Computed values

r2SCAN ΔSCF run on a-InGaZnO4 (cooling rate 270 K/ps), metal atom (of those within 4 Å) whose 1s level changes most at interstitial H (charge +1) (remark: not checked against measurements; a learned potential made the glass; most sites include a lasting rearrangement of the glass) finished: intersite spread in the chemical shift of the In 3d photoelectron binding energy (1σ, restricted to the 9 sites where that atom is In) = 0.23 eV
ωB97X-D3(BJ) run on SnCl4 + GeH4 → SnHCl3 + GeH3Cl (gas-phase ligand exchange) finished: length of the first reactant's tin–chlorine bond undergoing reaction = 2.28 angstrom, Mayer bond order of the reacting Sn-Cl bond in the first reactant = 1.04, q_Hirshfeld(Sn) in the first reactant = 0.56 e, Ge–H interatomic distance for the bond undergoing reaction in the second reactant = 1.53 angstrom, Mayer bond order (MBO) of the reactive Ge–H bond in the second reactant = 0.96, net atomic charge of Ge in the second reactant from Hirshfeld analysis = 0.24 e